DFT results

| formula | case | theory | dipole moment [D] |
|---|---|---|---|
| gaseous Sr(OH) | name: hydroxostrontium | ωB97M-V without VV10//ωB97X-D3(BJ) | 1.39 |